{"formula": "dried amorphous SiO2 surface exposing strained Si sites (free OH density 1.4 nm⁻²)", "case": "MoCl5 adsorbed, 1.45 nm² supercell, gas pressure 10 Pa", "xc": "transition-state theory on rev-vdW-DF2//r2SCAN+rVV10", "remark": "not checked against measurements; one patch of a glass that a learned potential made; the slab has a lower form", "common logarithm of the fraction of sites occupied by the intact molecule at equilibrium at 250 °C, disregarding reactions": -7.7}